First-principles data

At the r2SCAN+DMFT at 600 K with a fixed double counting level, Fe2B7 [Pbam, No. 55] (remark: with mostly assumed scattering) shows a DMFT power factor in the paramagnetic state at 600 K of 0.0 μW/(cm K²) and a paramagnetic DMFT electronic thermal conductivity at 600 K of 7.6 W m-1 K-1.
At the r2SCAN+DMFT at 600 K with a fixed double counting level, Fe3Co [P4/mmm] (double counting: fixed, kelvin: 600) shows a DMFT power factor in the paramagnetic state at 600 K of 0.0 μW/(cm K²).
According to r2SCAN+DMFT at 600 K with a fixed double counting, Fe2Ni9Sb [P-3m1, No. 164] (double counting: fixed, bands: r2scan, kelvin: 600) (remark: sensitive to the assumed scattering) has a DMFT power factor in the paramagnetic state at 600 K of 1.9 μW/(cm K²).
At the PBEsol+DMFT at 600 K with a fixed double counting level, awaruite (FeNi3) (double counting: fixed, bands: pbesol, kelvin: 600) (remark: sensitive to the assumed scattering) shows a DMFT power factor in the paramagnetic state at 600 K of 11.9 μW/(cm K²).